Computed values

| compound | symmetry | method | remark | negative of the reaction energy for O2 uptake [eV per molecule] |
|---|---|---|---|---|
| HgCdSe2 | Pna21 | r2SCAN+rVV10 | the crystal is unstable | 2.99 |